R-type 2L-WS2 in a sliding-induced stacking transition from AbA BcB to AbA CaC, under 4 GPa of vertical compressive stress, atomic planes lettered upward, capitals mark anions; r2SCAN+rVV10 (remark: not checked against measurements); cell parameter a (kept at the isolated-layer value) 3.173 Å; change in electrostatic potential difference across the slab (vacuum above minus vacuum below) 209.6 mV; switchable 2D polarization (half the absolute change in out-of-plane dipole moment per unit area) 0.928 pC/m; sliding energy barrier 34.74 meV per unit cell; sliding energy barrier per unit area 3.984 meV/Å²; τ_max for interlayer sliding 1090 MPa
gaseous MoSCl3, name: trichlorosulfidomolybdenum; binary-encounter-Bethe (BEB) theory on Hartree-Fock orbitals with an ωB97M-V threshold (remark: not checked against measurements; Hartree-Fock's electronic state may differ from DFT's); electron-impact TICS at 10 eV 0.122 Å²; electron-impact TICS at 12 eV 0.316 Å²; electron-impact TICS at 15 eV 1.73 Å²; electron-impact TICS at 20 eV 5.77 Å²; electron-impact TICS at 30 eV 11.0 Å²; electron-impact TICS at 50 eV 15.1 Å²
oxygen interstitial (O_i) in low-density amorphous InGaZnO4, density 5.24 g/cc, at a site where it rests at charge 0 as a peroxide ion, with O bonded to Ga at 1.91 Å, Ga at 1.95 Å, and O bonded to In at 2.17 Å; HSE06 (remark: a learned potential made the glass; not checked against measurements, and a related check on crystals missed; one site in one model); (−2/0) thermodynamic transition level above the valence band edge 1.62 eV
amorphous In-Ga-Zn-O (In:Ga:Zn = 10:1:1), H atom (neighbours In at 1.86 Å (which has 5 O), In at 2.24 Å (5 O); nearest O at 2.53 and 2.82 Å) at interstitial H (charge -1; as H on metal; nearest metals In at 1.9 Å, In at 2.2 Å, In at 2.5 Å, In at 3.4 Å and In at 3.6 Å); HSE06 on r2SCAN geometries (remark: such values missed their lab check, which had only other elements; a learned potential made the glass; usually not the lowest form at this charge; includes a lasting rearrangement of the glass); NQCC C_Q for ²H 0.047 MHz; quadrupolar asymmetry parameter η_Q 0.20